Calculated properties

Cs2NaCoF6 in Fm-3m, -1.5% uniaxial strain along [111] / r2SCAN / net magnetic moment μ 0.40 μB/atom
scandium indium nitride (ScInN₂) in C2/m, +1.6% biaxial strain in the (001) plane, other dimensions held / PBE / mean nearest-neighbor separation 2.301 Å / minimum first-shell distance around Sc 2.282 Å / longest Sc bond length in the first coordination shell 2.336 Å
ScInO3 in R32, +1% biaxial strain in the (0001) plane / SevenNet-0 (machine-learned potential) / volume 12.8 Å3/atom
magnesium cadmium oxide (Mg₅CdO₆) in C2/m, on the lattice of Mg5ZnO6 / PBE / calculated band gap 3.00 eV
TiSiC2 in P3m1 / revPBE / calculated smallest direct gap 1.084 eV
AgCd in Fd-3m / PET-OMat-S (machine-learned potential) / minimum optical phonon frequency ω_min at the Γ point (imaginary modes negative) 89.50 cm⁻¹
cadmium indium selenide (CdIn₂Se₄) in P-42m, -3.6% uniaxial strain along [100] / PBE0 / calculated smallest direct gap 2.465 eV [measured: unstrained CdIn2Se4 (α, P-42m): smallest direct gap = 1.64 eV (optical absorption)]
sodium cobalt tin oxide (Na₂CoSnO₄) in C2/m / HSE06 / net magnetic moment μ 0.38 μB/atom